Si dangling bond (backed by three N) near the interface of SiO2 on Si3N4, 6.8 Å into the amorphous Si3N4 from interface 1
functional: DFT-r2SCAN
remark: one site in one model; a metastable level in HSE06; the glass itself may hold the carrier; a nearby site is lower; a lower state of another sort isn't counted; the same calculation in HSE06 missed its lab check
thermodynamic charge-state transition energy (+1/0) measured from the valence band top of amorphous Si₃N₄: 2.92 eV
thermodynamic charge-state transition energy (0/-1) measured from the valence band top of amorphous Si₃N₄: 2.69 eV